Compound	Space group	Case	Functional	Mean NN distance [angstrom]	Extent of the slab's atomic coordinates along the surface normal [angstrom]	Shortest interatomic contact [angstrom]
Nb4W3Mo2	P-3m1	(10-10) surface, 3.9 Å film	DFT-r2SCAN	2.499	2.464	2.316
Pb3SnSe3Te	P4mm	(110) surface, 15.7 Å film	DFT-r2SCAN	2.889	12.54	2.741